DFT results

Q: What does a mean-field microkinetic model on optB88-vdW//rev-vdW-DF2 (worse than guessing on published processes) give for thermal ALD of PtSi on Si-terminated PtSi(011) (axes b < a < c) from Pt(CH3)3Cp, then SiH3CH3 (doses: 10 Pa for 2 s then 100 Pa for 10 s, with 5 s purges) (remark: this model missed its lab check; the model has no sink for the precursor's carbon, so any that stays limits growth; saturation is unsure, as dense layers rebuild the surface; no growth of PtSi, with solid C favoured; that may be false, as this functional puts deposition too far uphill; not yet steady)?
A: The net Pt growth per cycle (400 °C) is 0.0072 atoms/nm² and the net Si growth per cycle (400 °C) is 0.0072 atoms/nm².